r²SCAN+rVV10 gives InMe3 adsorbed on α-quartz SiO2(0001) with 9.7 geminal silanols per nm² (coverage 0.70 per nm², intact) (remark: this method missed its lab check) an adsorption energy (negative if bound) of -0.79 eV.